{"formula": "CrCoB(110) surface", "sg": "Fmmm, no. 69", "case": "3.5 Å film", "xc": "PBEsol+SOC", "remark": "doubtful", "density of states within about 0.2 eV of the Fermi level [states/eV per atom]": 1.002, "largest spin moment on one atom [μB]": 2.719, "largest orbital moment on one atom, in size [μB]": 0.060}
{"formula": "BaMg₂MnSe₄", "sg": "P2₁/m, no. 11", "case": "neutral missing Mn atom, 32-atom cell, from the pure elements", "xc": "N12", "remark": "doubtful: it includes the strain energy of another functional's geometry", "formation energy [eV]": 0.51}